Computed values

| Crystal | Space group | Case | Functional | Remark | Smallest-magnitude principal value of the ⁹¹Zr hyperfine tensor [MHz] | ⁹¹Zr hyperfine interaction tensor eigenvalue of second-largest magnitude [MHz] | Zirconium-91 principal hyperfine coupling (largest in magnitude) [MHz] |
|---|---|---|---|---|---|---|---|
| monoclinic ZrO2 | P21/c | vacancy of O, charge -1, spin 1/2, on the O site with 4 Zr at a mean 2.21 Å, about C1 symmetry, nucleus: Zr with 6 O at 2.11 to 2.22 Å, 3.31 Å from the atom with the most spin | hybrid DFT (HSE06) | hardly checked against measurements for such a metal; much of the isotropic part may be the PAW potential's error; the isotropic part is numerically unsure by about 3 MHz; the orbital term is left out, and may be large; the isotropic part lacks core polarization | 13.9 | 37.5 | 38.4 |